DFT results

* low-cristobalite SiO2(101) (single-silanol coverage: 4.9 nm⁻²), band of the bend of OH bonded to Zr (mixed with the motion of the slab's own bonds; torsion of OH bonded to Si; one mode per cell) at the reacting site before the step Zr-O-H* + HfCl4 → Zr-O-HfCl3* + HCl (earlier: ZrCl4 binds at O-H and loses Cl as HCl, then H2O replaces the grafted group's Cl with OH, releasing HCl (three times)), 1.6 nm² cell: r2SCAN+rVV10 (remark: such values missed their lab check in r2SCAN+rVV10; less sure, as it couples to atoms that were held) harmonic vibrational wavenumber ν̃ 643 cm-1